[PBE] monoclinic iridium palladium copper boride (Ir2PdCuB2) (Cc): avg. distance from Cu to its 3 NNs = 2.371 angstrom